DFT results

- otherwise hydrogen-terminated diamond(110), reaction B(CH3)3(g) → B(CH3)2* + CH3* (dissociative adsorption) at two bonded surface atoms (bare C and bare C), slab model with a 1.07 nm² lateral cell: HSE06-D3(BJ)//r2SCAN+rVV10 (remark: not checked against measurements) pre-reaction adsorption energy, negative when bound -0.43 eV, energy of reaction, from isolated reactants to product -0.90 eV
- amorphous SiO2 with 1.4 free OH groups per square nanometre, ligand transfer O* + TaF5 → O-TaF4* + F*, which hands F to a top Si atom (originally bonded to 4 O), periodic surface cell, 1.45 nm² in area: rev-vdW-DF2//r2SCAN+rVV10 (remark: not checked against measurements; one patch of a glass that a learned potential made; the site is in a strained three-membered ring; the surface is metastable, as it has a lower form) binding energy of the reactant on the surface before reaction (negative if bound) -1.08 eV, lowest reaction energy found among the sites, separated reactants to product -2.06 eV
- SrF2(111), ligand transfer F* + Sn(acac)2 → acac* + SnF(acac), which hands acac to a top Sr atom (originally bonded to 7 F), 1.29 nm² cell: HSE06-D3(BJ)//r2SCAN+rVV10 (remark: not checked against measurements) binding energy of the reactant on the surface before reaction (negative if bound) -1.37 eV, energy of reaction between the separated reactants and the separated products 0.10 eV
- otherwise chlorine-covered germanium (001)-(2×1) surface, reaction GeCl2(g) → GeCl2* (addition to dangling bonds; the Ge atom bridges the two sites) at the two atoms of one dimer (bare Ge and bare Ge), slab model with a 2.56 nm² lateral cell: RPBE//r2SCAN+rVV10 (remark: not checked against measurements; one of the step's bonds has already formed) pre-reaction adsorption energy, negative when bound 0.80 eV
- hydroxyl-covered α-Al2O3(0001) surface bearing 15.3 bridging OH groups nm⁻², reaction O-SiMe3* + WF6 → O-WF5* + SiMe3F (inhibitor's displacement; following O-H* + SiMe3(NMe2) → O-SiMe3* + HNMe2; the grafted Si is bonded to one O of the surface), slab model with a 1.37 nm² lateral cell: HSE06-D3(BJ)//r2SCAN+rVV10 (remark: not checked against measurements) pre-reaction adsorption energy, negative when bound -0.51 eV, ΔE_rxn from the separated reactants to the separated products, at the most favourable site found -1.11 eV
- H/Si(111), reaction Si(SiH3)4(g) + H* → Si(SiH3)3* + SiH4(g) (exchange with a surface group; the two bonds swap partners) at a surface Si atom, slab model with a 1.15 nm² lateral cell: r2SCAN+rVV10 (remark: not checked against measurements) pre-reaction adsorption energy, negative when bound -0.33 eV, E(separated products) − E(separated reactants) -0.38 eV, product-complex energy relative to the separated reactants (products adsorbed, not yet desorbed) -0.46 eV, desorption energy of the gas-phase product 0.08 eV
- 4H-SiC(0001) with bilayer-height steps and H termination away from the reaction site, reaction B(CH3)3(g) → B(CH3)2* + CH3* (dissociative adsorption; B(CH3)2 goes to the C atom and CH3 to the Si atom) at an atom of a step's edge and the lower terrace's nearest (bare C and bare Si), slab model with a 2.62 nm² lateral cell: RPBE//r2SCAN+rVV10 (remark: not checked against measurements) pre-reaction adsorption energy, negative when bound 0.19 eV, energy of reaction, from isolated reactants to product -1.26 eV
- LaF3(0001), ligand transfer F* + Al(C2H5)3 → C2H5* + AlF(C2H5)2, which hands C2H5 to a top La atom (originally bonded to 9 F), periodic surface cell, 1.33 nm² in area: ωB97M-V//r2SCAN+rVV10 (remark: not checked against measurements) binding energy of the reactant on the surface before reaction (negative if bound) -1.70 eV, energy of reaction between the separated reactants and the separated products 0.84 eV, final-state energy before desorption, relative to the separated reactants -0.41 eV, desorption energy of the volatile product 1.25 eV
- hydroxylated hexagonal La2O3(0001), with 10.0 OH per nm², reaction O-H* + AlMe3 → O-AlMe2* + CH4 (first ligand exchange), 1.20 nm² cell: RPBE//r2SCAN+rVV10 (remark: not checked against measurements) pre-reaction adsorption energy, negative when bound -1.08 eV
- hydroxylated ZnO (wurtzite) (0001), 5.6 bridging OH/nm^2, reaction OH* + N2H4 → NHNH2* + H2O (surface group's replacement), slab model with a 1.08 nm² lateral cell: r2SCAN+rVV10 (remark: not checked against measurements; a more strongly bound state lies off this path; the polar slab has an unscreened field) pre-reaction adsorption energy, negative when bound -1.49 eV
- bare rutile-phase TiO2(110) slab, etch step *TiCl + HCl(g) → *TiCl-Cl + H (on 1 O) (HCl splitting its H-Cl bond; once the site has reacted with 1 HCl), periodic surface cell, 1.15 nm² in area: ωB97M-V//r2SCAN+rVV10 (remark: not checked against measurements; sensitive to the slab's thickness) binding energy of the reactant on the surface before reaction (negative if bound) -0.55 eV
- CdF2(111), ligand transfer F* + TiCl4 → Cl* + TiFCl3, which hands Cl to a top Cd atom (originally bonded to 7 F), periodic surface cell, 1.50 nm² in area: r2SCAN+rVV10 (remark: not checked against measurements) binding energy of the reactant on the surface before reaction (negative if bound) -1.67 eV, energy of reaction between the separated reactants and the separated products -0.98 eV, final-state energy before desorption, relative to the separated reactants -2.20 eV, desorption energy of the volatile product 1.22 eV
- bare GaN(10-10), reaction AlMe3 → AlMe2* + Me* (dissociative adsorption), simulation box cross-sectional area: 0.99 nm2: rev-vdW-DF2//r2SCAN+rVV10 (remark: not checked against measurements) reactant E_ad (negative for exothermic adsorption) -1.83 eV, reaction energy ΔE_r with respect to the isolated reactants -2.62 eV, reaction energy referenced to the separated reactants, for the most favourable site found -2.90 eV
- fluorinated β-Ga2O3(010), with 11.6 F per nm², ligand transfer F* + SiCl2(CH3)2 → Cl* + SiFCl(CH3)2, which hands Cl to a top Ga atom (originally bonded to 3 F and 2 O), 1.37 nm² cell: r2SCAN+rVV10 (remark: not checked against measurements; the surface is metastable, as it has a lower form) binding energy of the reactant on the surface before reaction (negative if bound) -0.97 eV, final-state energy before desorption, relative to the separated reactants -1.21 eV
- hydrogen-covered AlN(000-1), reaction CH3(g) + H* → CH4(g) (abstraction by a radical) at a surface N atom, three-quarter H coverage of the outermost atoms, 1.00 nm² cell: r2SCAN+rVV10 (remark: not checked against measurements) reactant E_ad (negative for exothermic adsorption) -0.21 eV, net energy change from isolated reactants to isolated products 0.04 eV, reaction energy ΔE from non-interacting reactants to adsorbed products, desorption not included -0.14 eV, E_des of the gas-phase product 0.19 eV